Computed values

monoclinic IGZO [P2/m], gallium–oxygen divacancy (v_Ga–v_O), Ga and Zn ordered in rows, charge 0, spin 1/2, on the O site with 2 Ga and 2 Zn at a mean 1.99 Å, about C1 symmetry
functional: HSE06
total gallium spin population: -0.01 electrons
total indium spin population: 0.00 electrons
total oxygen spin population: 0.99 electrons
total zinc spin population: 0.02 electrons